Computed values

hydroxyl-terminated monoclinic-phase HfO₂(001) carrying 7.6 bridging OH groups per nm², etch step *Hf + *OH + HF(g) → *Hf-F + H2O(g) (HF turning OH into H2O), 1.06 nm² cell by r2SCAN+rVV10 -> Hf-F distance at the transition state (a bond that the reaction forms) 2.44 Å, O-H distance at the transition state (a bond that the reaction forms) 1.30 Å, F-H distance at the transition state (a bond that the reaction breaks) 1.06 Å, O-Hf distance at the transition state (a bond that the reaction breaks, shorter of two) 2.14 Å, O-Hf distance at the transition state (a bond that the reaction breaks, longer of two) 2.42 Å, lower bound on the transition state's imaginary frequency 75 cm-1